Simulation summary

crystal; space group; functional; density of states at the Fermi level [per eV per atom]
MgPd3Au2; Cmmm, No. 65; r2SCAN meta-GGA; 0.32
BaPdCuAl; R3m, No. 160; r2SCAN meta-GGA; 0.63
Pt4CuZn; P4/mmm, No. 123; r2SCAN meta-GGA; 0.62
Sc2Zr3Ni2; C2/m, No. 12; r2SCAN meta-GGA; 1.01